Simulation summary

rev-vdW-DF2 run on CH3CH(CH3)NCH2 on Ni(111) finished: zero-point energy change on adsorption = 0 eV, net Bader charge on the adsorbate = -0.39 e, work function change on adsorption (one adsorbate per 0.85 nm²) = -0.91 eV, highest harmonic wavenumber of the adsorbate = 3015 cm-1
rev-vdW-DF2 run on HCN adsorbed on the N/Ti termination of TiN(100) finished: zero-point energy change on adsorption = 0.04 eV, net Bader charge on the adsorbate = -0.81 e, work function change on adsorption (one adsorbate per 1.07 nm²) = 0.25 eV, highest harmonic wavenumber of the adsorbate = 2913 cm-1
rev-vdW-DF2 run on MoH2Cp2 adsorbed on Mo(111) (remark: some starts fell apart, so it may be short-lived) finished: zero-point energy change on adsorption = -0.17 eV, net Bader charge on the adsorbate = -1.44 e, work function change on adsorption (one adsorbate per 1.55 nm²) = -0.66 eV, highest harmonic wavenumber of the adsorbate = 3150 cm-1
rev-vdW-DF2 run on chd adsorbed on Al-terminated γ-TiAl(110), chd: 1,3-cyclohexadiene finished: zero-point energy change on adsorption = 0 eV, net Bader charge on the adsorbate = -0.22 e, work function change on adsorption (one adsorbate per 1.37 nm²) = -0.52 eV, highest harmonic wavenumber of the adsorbate = 3089 cm-1